DFT results

1. monoclinic ZrO2, missing O atom complexed with Ga incorporated on the Zr sublattice, charge 0, spin 1/2, on the O site with 3 Zr at a mean 2.09 Å, about C1 symmetry, nucleus: Zr with 6 O at 2.04 to 2.26 Å, with the most spin: HSE06 (remark: hardly checked against measurements for such a metal; this charge is never the stable one; much of the isotropic part may be the PAW potential's error; the isotropic part is numerically unsure by about 3 MHz; the orbital term is left out, and may be large; the isotropic part lacks core polarization) isotropic component of the ⁹¹Zr hyperfine tensor -75.2 MHz